1. Hf5 Ni1 Ru4(101) surface [P4/mmm, No. 123], 12.5 Å thick film: GAM work function φ 3.52 eV
2. Nb2V3Mo2 [R-3m], (0001) surface, 6.2 Å film: DFT-r2SCAN work function φ 3.71 eV
3. NbAuAl [P-6m2], (11-20) surface, 13.1 Å film: HSE12s work function φ 4.67 eV
4. TiV2Se6 [C2/m], sheet, 2 layers: r2SCAN+D3(BJ) work function φ 5.55 eV
5. Al1 Cu1 Ir1 Ru1(110) surface [P4mm, No. 99], 8.1 Å thick film: r2SCAN+D3(BJ) work function φ 4.90 eV
6. Al1 Co2 Si1, slab cut parallel to the (110) plane, about 8 Å thick, orientation given in the ordered crystal's axes, with indium in place of the outermost aluminum: DFT-r2SCAN (remark: doubtful) work function φ 4.47 eV
7. BaMgPdAl [R3m], (11-20) surface, 4.5 Å film: mBEEF work function φ 3.18 eV
8. Bi1 In1 O2, slab cut parallel to the (10-10) plane, with a thickness of about 9 Å, orientation given in the ordered crystal's own axes: DFT-r2SCAN (remark: doubtful) work function φ 4.20 eV
9. rhombohedral trinickel diselenide(0001) surface, 19.0 Å thick film: DFT-HSE06 work function φ 5.39 eV
10. Si2 Ta1 Ti1, slab cut parallel to the (11-20) plane, film thickness ~7 Å, {110}-oriented with respect to the parent cubic axes, C in place of the outermost Si: DFT-PBEsol work function φ 4.76 eV
11. Al3 Cu1 Pd4(110) surface [P4/mmm, No. 123], 8.6 Å thick film: r2SCAN+SOC work function φ 4.75 eV
12. dicopper tin trisulfide, slab cut parallel to the (010) plane, about 11 Å thick, orientation given in the ordered crystal's axes, with oxygen in place of the outermost sulfur: DFT-r2SCAN work function φ 4.53 eV
13. Mn3 Ni1(100) surface [I4/mmm, No. 139], 8.7 Å thick film: DFT (LDA) (remark: doubtful) work function φ 4.87 eV
14. Hf1 Nb1 Zr3, slab cut parallel to the (010) plane, about 14 Å thick, orientation given in the ordered crystal's axes, with scandium in place of the outermost zirconium: DFT-r2SCAN work function φ 3.68 eV
15. Pu2Ni2Sn [P4/mbm], (100) surface, 7.0 Å film: DFT-HSE06 (remark: not the ground state) work function φ 3.01 eV
16. Cl1 Cu1 I1(100) surface [P-1, No. 2], 16.2 Å thick film: DFT-r2SCAN work function φ 6.24 eV